| Formula | Space group | Case | Functional | Remark | ¹⁷O quadrupole coupling constant [MHz] | net spin within the atom's Voronoi cell [electrons] |
|---|---|---|---|---|---|---|
| monoclinic HfO2 | P21/c | W on Hf's site next to a vacancy of O, charge -2, spin 1, on the O site with 3 Hf at a mean 2.08 Å, about C1 symmetry, nucleus: O with 3 Hf at 2.08 to 2.22 Å and 1 W at 2.18 Å, 2.18 Å from the atom with the most spin | r2SCAN on HSE06 geometries | the ground state is unsure | -1.91 | 0.073 |